DFT results

PBEsol run on rhodium (No. 225), random distribution of Ta on the Rh sublattice, defect-to-lattice-site ratio 5.8:100 finished: typical spacing from one tantalum atom to the closest other tantalum atom = 3.46 Å, typical separation of Ta from its nearest Rh neighbour = 2.63 Å, typical spacing from one rhodium atom to the closest other rhodium atom = 2.65 Å
PBEsol run on copper (No. 225), random distribution of Ta on the Cu sublattice, defect-to-lattice-site ratio 2.9:100 finished: typical spacing from one tantalum atom to the closest other tantalum atom = 3.97 Å, typical separation of Ta from its nearest Cu neighbour = 2.57 Å, typical spacing from one copper atom to the closest other copper atom = 2.50 Å